DFT results

Within r2SCAN+rVV10, Pb3Sb2 [R-3m] (without spin polarization) is found to have a mass density of 8.85 g/cc, an atomisation energy per atom of 3.02 eV per atom and a D(EF) of 0.188 per eV per atom.

scandium(III) telluride [P21/m] was studied in r2SCAN+rVV10, where its mass density equals 5.24 g/cc and its atomisation energy per atom equals 4.61 eV per atom. Measurements on Sc2Te3 (hexagonal) find a density of 5.29 g/cm³ (298 K). Measurements on Sc2Te3 (phase not stated) find a cohesive energy of 4.38 eV per atom (heats of formation).

Y4MnN5 [Cmcm] was studied in DFT (r2SCAN), where its mass density equals 5.59 g/cc, its energy relative to competing phases equals 187 meV atom⁻¹, its atomisation energy per atom equals 5.86 eV per atom and its D(EF) equals 0.13 per eV per atom.

LaNbSn2 [Amm2] was studied in DFT (r2SCAN), where its mass density equals 7.23 g/cc, its energy relative to competing phases equals 66 meV atom⁻¹, its atomisation energy per atom equals 4.77 eV per atom and its D(EF) equals 0.59 per eV per atom.

ZnTa2O5 [Pmmm] was studied in DFT (r2SCAN), where its mass density equals 7.39 g/cc, its energy relative to competing phases equals 321 meV atom⁻¹, its atomisation energy per atom equals 6.33 eV per atom and its D(EF) equals 0.14 per eV per atom.

Mg3Sn [Pm-3m] was studied in DFT (r2SCAN), where its mass density equals 3.60 g/cc, its atomisation energy per atom equals 2.24 eV per atom and its D(EF) equals 0.338 per eV per atom.

Rh2SbTe6 [P-3m1] was studied in r2SCAN+rVV10, where its mass density equals 7.65 g/cc, its energy relative to competing phases equals 76 meV atom⁻¹, its atomisation energy per atom equals 3.56 eV per atom and its D(EF) equals 0.57 per eV per atom.

Within DFT (r2SCAN), Cr4InGaC2 [P-6m2] is found to have a mass density of 6.82 g/cc, an energy relative to competing phases of 4 meV atom⁻¹, an atomisation energy per atom of 4.35 eV per atom and a D(EF) of 0.43 per eV per atom.